Computed values

a-SiBCN containing 8 at.% H (Si$_{28}$B$_{24}$N$_{54}$C$_8$H$_{10}$ cell), one N2 molecule by r2SCAN+rVV10 (remark: not checked against measurements; the glass is a bond-switching model; for the intact gas, which may also react with the glass; in some cells counted from a lower form of the glass, or what the saddle joins is unconfirmed, or the top is approximate, as no saddle converged) -> diffusion energy barrier ΔE$_{diff}$ (top of the easiest pathway through the glass, with the lowest-energy site as zero), median value for 5 cells 1.66 eV, E$_{diff}$ incl. ZPE (top of easiest path through the glass vs. lowest site, median of 5 cells) 1.69 eV
non-crystalline Ga$_2$O$_3$, one H2 molecule by PBE0-D3(BJ) on r2SCAN+rVV10 geometries (remark: not checked against measurements; a learned potential made the glass; for the intact gas, which may also react with the glass; in some cells a lower site may be missing) -> diffusion energy barrier ΔE$_{diff}$ (top of the easiest pathway through the glass, with the lowest-energy site as zero), median value for 5 cells 1.80 eV
amorphous SiO2 of ordinary density, built by bond switching, one triplet O2 molecule, at one cell's bottleneck, in a ring of 7 Si and 7 O atoms, centred 2.46 Å from the nearest atom of the undisturbed glass, closest contact O to O 2.52 Å by r2SCAN+rVV10 (remark: this method missed its lab check on average over such films; the glass is a bond-switching model; the search can miss sites where the gas takes an electron or reacts; a structure isn't fully relaxed) -> bottleneck energy of the easiest diffusion path through the glass, relative to the most stable site 0.72 eV